* Bi₂Y₂O₇ [P2₁]: DFT-r2SCAN C44 54.9 GPa, C55 56.8 GPa, C66 43.4 GPa, C15 -8.4 GPa, C25 1.6 GPa, C35 5.0 GPa